Within the study of a defect in HSE06 (on r2SCAN's structures), a F atom occupying an O lattice site (FO) in monazite-type AsNdO₄ (remark: 4f levels left out) is found to have a dopant donor level below the conduction-band bottom, by HSE06 of 2.37 eV, a defect's acceptor level by HSE06, above the valence-band top of 3.87 eV and a defect's deepest level by HSE06, from the nearer band edge of 2.37 eV.
AlBMgO₄ [#62] was studied in HSE06, where its calculated band gap equals 8.4 eV.
Within HSE06, Sc2AlN3 [C2/m] is found to have a calculated band gap of 2.1 eV.
a Cu₂Ga₂SeTe₃(11-1) slab [#5] (against: TiO2) was studied in r2SCAN+rVV10, where its semilocal ionisation energy equals 4.84 eV and its semilocal electron affinity equals 4.16 eV.
AuGe₇O₄₈V₁₆ [#1] was studied in r2SCAN+U, where its bulk modulus equals 180 GPa.
Within r2SCAN+rVV10, AuO₁₃P₅ [#7] is found to have a calculated band gap of 2.7 eV.
Within r2SCAN+rVV10, a Ca₆Li₂Mg₃S₁₂Zr(011) slab [#5] is found to have a surface energy of 0.7 J/m².
Within r2SCAN, C₈Mo₂Ta₅ [#139] is found to have a volume of 11 Å³ per atom.